formula, symmetry, case, functional, remark, result
VCl3 (vanadium chloride), No. 148, "two-dimensional crystal, 1 layer", PBE+D3(BJ), -, electronic DOS in a window of about ±0.2 eV centered on the Fermi energy 0.980 states/eV per atom; spin polarisation of the electronic states near the Fermi level 100 %; maximum local spin moment 1.849 Bohr magnetons
(1 0 0) MoGeSi surface, No. 62, 12.4 Å film, DFT-PBEsol, -, electronic DOS in a window of about ±0.2 eV centered on the Fermi energy 0.431 states/eV per atom
PtAl2, I4/mcm, "(100) surface, 6.1 Å film", DFT-r2SCAN, doubtful, electronic DOS in a window of about ±0.2 eV centered on the Fermi energy 0.455 states/eV per atom
C54 TiGe2, Fddd, "(010) surface, 6.4 Å film", DFT (LDA), -, electronic DOS in a window of about ±0.2 eV centered on the Fermi energy 0.521 states/eV per atom